DFT results

Within r²SCAN, the (110) face of Sc5CoAg4 in P4/mmm (4.6-Å-thick slab) is found to have a surface energy of 1.26 J/m2.

Within SOGGA, the (110) face of WAl in P4/nmm (11.5-Å-thick slab) is found to have a surface energy of 2.33 J/m2.

Within HSEsol, the (11-20) face of InTeS2 in R-3m (3.8-Å-thick slab) (remark: doubtful: it includes the strain energy of another functional's geometry) is found to have a surface energy of 0.22 J/m2.

The (001) face of LaO3 in Cmcm (8.3-Å-thick slab) was studied in r²SCAN, where its surface energy equals 0.64 J/m2.

The (110) face of Y2CuTe in Cmcm (7.9-Å-thick slab) was studied in r2SCAN+SOC (remark: doubtful: it includes the strain energy of another functional's geometry), where its surface energy equals 1.09 J/m2.

Within LDA+SOC, the (10-10) face of Y2FeCo3 in P6_3/mmc (4.4-Å-thick slab) (remark: doubtful: it includes the strain energy of another functional's geometry) is found to have a surface energy of 1.70 J/m2.

Within PBEsol, the (11-20) surface of BaMnP2S8 in P-3 (8.7 Å film) is found to have a surface energy of 0.51 J/m2.

Within r²SCAN, the (101) face of Ru2ZnAl3 in P4/mmm (5.8-Å-thick slab) is found to have a surface energy of 2.49 J/m2.